Simulation summary

r2SCAN predicts that La₃Au₂Si₄ (space group No. 12) has a DOS within ~0.2 eV of EF of 0.478 states/eV per atom. r2SCAN+rVV10 predicts that the (010) surface of V9Ir (space group C2/m) (4.2 Å film) has a DOS within ~0.2 eV of EF of 1.590 states/eV per atom. PBEsol gives a film with its surfaces parallel to the (100) planes of HfVGa (approximately 9 Å thick, indexed in the ordered unit cell, with In on the outermost Ga sites) a DOS within ~0.2 eV of EF of 1.047 states/eV per atom. HISS predicts that the (0 0 1) Ru₄Ni surface (space group No. 71) (d_slab = 13.1 Å) has a DOS within ~0.2 eV of EF of 0.650 states/eV per atom. PBEsol predicts that the (1 1 0) ordered Sr₁.₅Ca₀.₅Zn surface (space group No. 123) (d_slab = 8.2 Å) (remark: doubtful) has a DOS within ~0.2 eV of EF of 1.041 states/eV per atom. r2SCAN+D3(BJ)-ATM predicts that the (110) surface of Y3Cu2Al (space group P4/mmm) (7.3 Å film) has a DOS within ~0.2 eV of EF of 0.880 states/eV per atom. LDA gives Ti3Ta2Ru4Co (space group P4mm) a DOS within ~0.2 eV of EF of 0.919 states/eV per atom. WC gives HfPd4Zn5 (space group P4/mmm) a DOS within ~0.2 eV of EF of 0.405 states/eV per atom. HSE06 gives the (1 1 0) orthorhombic PdSn surface (d_slab = 6.6 Å) a DOS within ~0.2 eV of EF of 0.410 states/eV per atom. LDA gives the (1 1 0) Ta₈Sn surface (space group No. 139) (d_slab = 13.9 Å) a DOS within ~0.2 eV of EF of 1.141 states/eV per atom. PBEsol predicts that the (1 0 0) YPt₅Al₂ surface (space group No. 139) (d_slab = 6.1 Å) (remark: doubtful) has a DOS within ~0.2 eV of EF of 0.362 states/eV per atom. PBEsol predicts that the (101) surface of Sc3Rh2Al (space group P4/mmm) (12.3 Å film) (remark: doubtful) has a DOS within ~0.2 eV of EF of 0.650 states/eV per atom. PBEsol predicts that a (311) film of NiSi2 (about 15 Å thick) has a DOS within ~0.2 eV of EF of 0.208 states/eV per atom. HSE06 gives a film with its surfaces parallel to the (001) planes of Ir₂NiGe₄ (approximately 11 Å thick, indexed in the ordered unit cell, with Ru on the outermost Ir sites) a DOS within ~0.2 eV of EF of 0.405 states/eV per atom. rVV10 predicts that a two-dimensional crystal of ordered PdTeSe₀.₅S₀.₅ (space group No. 156) (1-layer slab) has a DOS within ~0.2 eV of EF of 0.469 states/eV per atom. r2SCAN predicts that the (1 1 0) WRu₂Al surface (space group No. 123) (d_slab = 4.2 Å) has a DOS within ~0.2 eV of EF of 0.676 states/eV per atom. PBEsol predicts that the (1 0 1) Zr₂TaGe₂ surface (space group No. 127) (d_slab = 9.9 Å) has a DOS within ~0.2 eV of EF of 0.655 states/eV per atom. rev-vdW-DF2 predicts that the (0001) Rh surface (space group No. 166) (d_slab = 4.4 Å) has a DOS within ~0.2 eV of EF of 1.792 states/eV per atom. r2SCAN predicts that the (1 1 0) ZrRuSb surface (space group No. 216) (d_slab = 15.5 Å) has a DOS within ~0.2 eV of EF of 1.035 states/eV per atom. HSE03 predicts that a film with its surfaces parallel to the (101̄0) planes of VAl₅ (thickness ≈ 13 Å, indexed as {11-20} in the underlying hexagonal cell, In substituted for the outermost Al) has a DOS within ~0.2 eV of EF of 0.376 states/eV per atom, a spin polarization ratio near the Fermi energy of -18.43 % and a maximum local spin moment of 2.706 Bohr magnetons. SCAN+rVV10 gives the (100) surface of FeCuAl (space group P4/nmm) (7.3 Å film) a DOS within ~0.2 eV of EF of 0.442 states/eV per atom, a spin polarization ratio near the Fermi energy of -16.80 % and a maximum local spin moment of 2.984 Bohr magnetons. r2SCAN+rVV10+SOC predicts that the (110) surface of HfMoN (space group P4/nmm) (9.0 Å film) has a DOS within ~0.2 eV of EF of 0.311 states/eV per atom. r2SCAN gives the (101̄1) Mg₂Hf₂Pt₃ surface (space group No. 166) (d_slab = 7.8 Å) a DOS within ~0.2 eV of EF of 0.441 states/eV per atom. PBEsol predicts that Ca₂C₂At (space group No. 15) has a DOS within ~0.2 eV of EF of 0.483 states/eV per atom.